Calculated properties

formula; space group; theory; heat of formation [eV per atom]
L12 LuPt₃; No. 221; PET-MAD (a learned potential that was trained on r2SCAN), at its own relaxed structure and not DFT's; -1.1